First-principles data

With GGA-PBEsol, we obtain for a (110)-oriented AlIn3Pd4 surface (P4/mmm, No. 123) (8.9 Å thick film) a work function of 4.60 eV.
With HISS, we obtain for a (010)-oriented surface of lithium azide (LiN3) (C2/m, No. 12) (8.2 Å thick film) a calculated smallest direct gap of 5.723 eV.
Calculations on the (111) surface of Cs2ThCl6 (Fm-3m) (18.5 Å film) with r2SCAN+rVV10 yield a calculated band gap of 5.34 eV.
With r²SCAN, we obtain for a (100)-oriented Ni3Mn surface (I4/mmm, No. 139) (7.0 Å thick film) a surface energy of 2.38 J/m2.
With r²SCAN, we obtain for Sn4ZrHf2Au4 (I-42m, No. 121) a lattice constant a of 6.440 Å and a lattice constant c of 12.78 Å.
Calculations on the (001) surface of Ba2VO4 (I4/mmm) (19.9 Å film) with MS0 yield an ionization energy of 1.36 eV.
With GGA-PBEsol, we obtain for a (11-20)-oriented GaZnPdCa surface (R3m, No. 160) (6.5 Å thick film) a surface energy of 1.03 J/m2.
With r²SCAN, we obtain for a (11-20)-oriented InMg2N surface (P63/mmc, No. 194) (4.8 Å thick film) a mean distance to the nearest neighbour of 2.285 Å, a distance between the film's outermost nuclei of 3.325 Å and a shortest distance between two atoms of 1.972 Å.
Calculations on a (101)-oriented CuAuPd4 surface (P4/mmm, No. 123) (10.7 Å thick film) with HSEsol yield a work function of 5.01 eV.
With r2SCAN+D3(BJ), we obtain for a (10-10)-oriented ZnK4Sb2 surface (R-3m, No. 166) (8.6 Å thick film) an electron affinity of 1.60 eV.
Calculations on a V_F[0] center in PdLiRbF6 (P312, No. 149) (relative to the pure elements, supercell of 27 atoms) with SevenNet-0 (machine-learned potential) yield a defect formation energy of 2.01 eV.
With GGA-PBEsol, we obtain for a (100)-oriented Ir4In2EuGe4 surface (I-42m, No. 121) (10.4 Å thick film) a density of states within about 0.2 eV of the Fermi level of 0.908 states/eV per atom, a spin polarisation near the Fermi level of 44.25 % and a largest spin moment on one atom of 6.820 μB.